OH-terminated α-cristobalite SiO2(101) with 4.9 single Si-OH groups per nm², band of the bend of OH bonded to In (mixed with the torsion of OH bonded to Si; Si-O stretch of OH bonded to In and Si; 2 modes per cell) at the reacting site before the step In-O-H* + HfCl4 → In-O-HfCl3* + HCl (earlier: InMe3 binds at O-H and loses Me as CH4, then H2O replaces the grafted group's Me with OH, releasing CH4 (twice)), cell area 1.6 nm² | r2SCAN+rVV10 | share of the named motion in the band: 50 %
uncovered (0001) face of ruthenium, band of the rock of CH3 bonded to N (the lower in wavenumber of 2 such; one mode per cell) at the reacting site after the step NMe2* → MeN=CH2* + H* (earlier: NMe2 is adsorbed alone), cell area 1.0 nm² | r2SCAN+rVV10 (remark: the product may have lower forms) | share of the named motion in the band: 76 %
uncovered (111) face of gold, band of the rock of CH3 bonded to N (mixed with the antisymmetric N-C stretch of CH3 bonded to N; the 4th highest in wavenumber of 4 such; one mode per cell) at the reacting site after the step SiMe3(NMe2) → SiMe3* + NMe2*, cell area 1.2 nm² | r2SCAN+rVV10 (remark: the real surface's full reconstruction is left out; the product may have lower forms) | share of the named motion in the band: 52 %
clean (2 × 1) Si(001) surface, band of the wag of SiH2 bonded to C and Ge (mixed with the rock of CH3 bonded to Si; Si-C stretch of CH3 bonded to Si; one mode per cell) at the reacting site after the step SiH3CH3(g) → SiH2CH3* + H* (at the two atoms of one dimer (bare Si and bare Ge)), cell area 2.4 nm² | r2SCAN+rVV10 (remark: the product may have lower forms) | share of the named motion in the band: 43 %
AlN(10-10) slab with a single H adsorbed on every top-layer N and a single NH2 on every top-layer Al, band of the Hf-N stretch of NH2 bonded to Hf (mixed with the antisymmetric Al-N stretch of NH bonded to three Al; one mode per cell) at the reacting site before the step N-H* + N-Hf(NH2)3* → (N)2Hf(NH2)2* + NH3 (earlier: HfCl4 binds at N-H and loses Cl as HCl, then NH3 replaces the grafted group's Cl with NH2, releasing HCl (three times)), cell area 0.9 nm² | r2SCAN+rVV10 (remark: less sure, as it couples to atoms that were held) | share of the named motion in the band: 31 %
bare buckled-dimer Ge(100)-p(2×2) surface, band of the skeletal bend at N bonded to two C, Ge and Hf (mixed with the skeletal bend at Ge bonded to three Ge and N; skeletal bend at CH2 bonded to C and N; the 3rd highest in wavenumber of 3 such; one mode per cell) at the reacting site after the step Hf(NEtMe)4 → Hf(NEtMe)3* + NEtMe*, cell area 1.3 nm² | r2SCAN+rVV10 (remark: the product may have lower forms) | share of the named motion in the band: 24 %
amorphous InGaZnO4 surface with 6.9 OH groups per nm², band of the bend of OH bonded to Ga and In (mixed with the W-F stretch of F bonded to W; the 4th highest in wavenumber of 4 such; one mode per cell) at the reacting site after the step O-H* + O-WF5* → (O)2WF4* + HF (earlier: WF6 binds at O-H and loses F as HF), cell area 1.2 nm² | r2SCAN+rVV10 (remark: one small patch, and a learned potential made the glass; the product may have lower forms) | share of the named motion in the band: 61 %
uncovered (111) face of aluminum, band of the bend of CH bonded to two C and Ru (mixed with the bend of CH bonded to two C; the 2nd highest in wavenumber of 6 such; one mode per cell) at the reacting site after the step RuCp2 → Ru(C5H5)* + C5H5*, cell area 1.1 nm² | r2SCAN+rVV10 (remark: the product may have lower forms) | share of the named motion in the band: 77 %
hydroxylated α-Al2O3(0001), with 15.3 bridging OH per nm², band of the bend of CH bonded to two C and Ru (mixed with the C-C stretch of CH bonded to two C and Ru; the 2nd highest in wavenumber of 5 such; 2 modes per cell) at the reacting site after the step O-H* + Ru(EtCp)2 → O-Ru(EtCp)* + EtCpH, 1.4 nm² cell | r2SCAN+rVV10 (remark: the product may have lower forms) | share of the named motion in the band: 46 %
uncovered (111) face of iridium, band of the bend of CH bonded to two C and Ru (mixed with the bend of CH bonded to two C and Ir; the 2nd highest in wavenumber of 6 such; one mode per cell) at the reacting site after the step RuCp2 → Ru(C5H5)* + C5H5*, cell area 1.0 nm² | r2SCAN+rVV10 (remark: the product may have lower forms) | share of the named motion in the band: 63 %
Si0.25Ge0.75(001) slab with 2×1 reconstruction and H passivation of the remaining surface sites, band of the symmetric stretch of H bonded to B and Si (mixed with the antisymmetric stretch of H bonded to B and Si; one mode per cell) at the reacting site after the step B2H6(g) → BH3* + BH3(g) (at the two atoms of one dimer (bare Si and bare Si)), cell area 2.5 nm² | r2SCAN+rVV10 (remark: the product may have lower forms) | share of the named motion in the band: 64 %
hydroxylated monoclinic HfO2(-111) slab carrying 2.3 bridging and 2.3 terminal OH groups per square nanometer, band of the skeletal bend at Mo bonded to five F and two O (mixed with the skeletal bend at Hf bonded to F and six O; the higher in wavenumber of 2 such; one mode per cell) at the reacting site after the step O-H* + MoF6 → O-MoF5* + HF, cell area 1.3 nm² | r2SCAN+rVV10 (remark: other bonds also changed, which the equation doesn't show; the product may have lower forms; less sure, as it couples to atoms that were held) | share of the named motion in the band: 45 %